Computed values

theta-aluminium oxide, Cr in an interstitial position, lowest-energy state along the hop path by hybrid DFT (HSE06) (remark: a rival form or path lies close; not checked against measurements) => Ω_rel at q = 0 17.2 Å^3
3C-carborundum, Al incorporated on the Si sublattice adjacent to H in an interstitial position, lowest-energy configuration for each charge state by hybrid DFT (HSE06) (remark: not checked against measurements) => Ω_rel at q = 0 5.9 Å^3, minimum dE_f/dε over defect orientations for biaxial tensile strain in the (001) plane, charge state 0 -132 meV/%, upper bound over defect orientations of the formation energy change per unit tensile biaxial strain in the (001) plane, defect charge 0 -79 meV/%, strain sensitivity of the defect formation energy under [110] uniaxial tensile stress, signed minimum over orientations (q = 0) -90 meV/%, highest slope of formation energy vs. tensile strain among defect orientations, uniaxial stress along [110], charge 0 -18 meV/%
wurtzite gallium mononitride (P6₃mc, No. 186), Ca incorporated on the Ga sublattice adjacent to Sn incorporated on the Ga sublattice, lowest-energy configuration for each charge state by DFT (r2SCAN) (remark: not checked against measurements) => Ω_rel at q = 0 17.5 Å^3, strain derivative of the formation energy in charge state 0 under tensile biaxial strain in the (001) plane -386 meV/%, strain sensitivity of the defect formation energy under [100] uniaxial tensile stress, signed minimum over orientations (q = 0) -132 meV/%, highest slope of formation energy vs. tensile strain among defect orientations, uniaxial stress along [100], charge 0 -130 meV/%
alpha-quartz silicon(IV) oxide (P3₂21, No. 154), S incorporated on the O sublattice adjacent to Na in an interstitial position, lowest-energy configuration for each charge state by DD-r2SCAN (remark: depends on the cell's size; not checked against measurements) => relaxation volume in charge state -1 with the Fermi level at the valence band maximum 43.9 Å^3, relaxation volume of the defect with charge -1, electron chemical potential at the CBM 23.2 Å^3, rate of change of the formation energy with equibiaxial tensile strain in (001), charge -1, Fermi level at the top of the valence band -159 meV/%, strain sensitivity of the defect formation energy under [100] uniaxial tensile stress, signed minimum over orientations (q = -1, Fermi level at VBM) -108 meV/%, strain coefficient of the formation energy (tension positive) for uniaxial loading along [100] with free lateral relaxation, most positive over orientations, charge -1, Fermi level at E_V -33 meV/%
hafnium(IV) silicate (I4₁/amd, No. 141), Pd in an interstitial position, lowest-energy state along the hop path by DFT (r2SCAN) (remark: not checked against measurements) => Ω_rel at q = 0 10.6 Å^3